Simulation summary

When Na2YBiTe4 (P2/m) (+2% biaxial strain in the (100) plane) is calculated with PET-OMAD-S+D3(BJ) (machine-learned potential), the elastic strain energy is 3.469 meV/atom and the mean in-plane normal stress in the tension-positive convention is 0.920 GPa.
When Pb3Mg2S5 (R-3m, #166) (+2% uniaxial strain along [1-100]) is calculated with PBEsol, the elastic strain energy is 1.887 meV/atom and the uniaxial stress (tension positive) is 1.350 GPa.
We ran HSE06 on CoB (Pnma) (+1.6% biaxial strain in the (001) plane) and found that its elastic strain energy is 6.459 meV/atom and its mean in-plane normal stress in the tension-positive convention is 8.440 GPa.
We ran CHGNet 0.3.0 (machine-learned potential) on AlBN2 (R3m, #160) (-0.8% uniaxial strain along [0001]) and found that its elastic strain energy is 0.597 meV/atom and its uniaxial stress (tension positive) is -3.056 GPa.
We ran r2SCAN+rVV10 on Ruddlesden-Popper Sr2TiO4 (I4/mmm) (+3% shear strain between [100] and [001]) and found that its elastic strain energy is 2.758 meV/atom and its shear stress σ_s is 2.185 GPa.
When AlYF6 (Fm-3m, #225) (+1.5% biaxial strain in the (001) plane) is calculated with BLYP, the elastic strain energy is 5.250 meV/atom and the mean in-plane normal stress in the tension-positive convention is 3.286 GPa.
When chalcopyrite SnZnP2 (I-42d, #122) (+3% uniaxial strain along [110]) is calculated with r²SCAN, the elastic strain energy is 6.839 meV/atom and the uniaxial stress (tension positive) is 3.180 GPa.
We ran HSE06 on SnHgCu2Se2Te2 (Fmm2, #42) (-0.5% uniaxial strain along [010]) and found that its elastic strain energy is 0.126 meV/atom and its uniaxial stress (tension positive) is -0.293 GPa.
When rhombohedral BiBaO3 (R-3, #148) (+1.6% uniaxial strain along [0001]) is calculated with optB88-vdW, the elastic strain energy is 1.749 meV/atom and the uniaxial stress (tension positive) is 1.961 GPa.
When Cd2HgZnSe4 (Cm) (+0.8% biaxial strain in the (001) plane) is calculated with PBEsol, the elastic strain energy is 0.672 meV/atom and the mean in-plane normal stress in the tension-positive convention is 0.501 GPa.
We ran LDA on TaAu5 (C2/m) (-1.5% biaxial strain in the (001) plane) (remark: doubtful) and found that its elastic strain energy is 5.554 meV/atom.
When ordered Cs0.25Rb0.25K0.5CdAs (C2/m, #12) (+2.4% uniaxial strain along [001]) is calculated with PBEsol, the elastic strain energy is 2.677 meV/atom and the uniaxial stress (tension positive) is 1.356 GPa.
When Bi2Se3 (P21/m, #11) (-3% biaxial strain in the (100) plane) is calculated with PBEsol, the elastic strain energy is 10.84 meV/atom and the mean in-plane normal stress in the tension-positive convention is -1.923 GPa.
We ran PET-OMat-S (machine-learned potential) on MgTe (R3m, #160) (+1% biaxial strain in the (0001) plane) and found that its elastic strain energy is 1.245 meV/atom and its mean in-plane normal stress in the tension-positive convention is 0.583 GPa.
When MgSiO3 (Ibam, #72) (+1.12% shear strain between [001] and [010]) is calculated with PET-OMat-S (machine-learned potential), the elastic strain energy is 0.304 meV/atom and the shear stress σ_s is 0.582 GPa.
We ran r²SCAN on Cu2MgSiSe4 (Pmn21, #31) (+1.2% uniaxial strain along [010]) and found that its elastic strain energy is 0.668 meV/atom and its uniaxial stress (tension positive) is 0.815 GPa.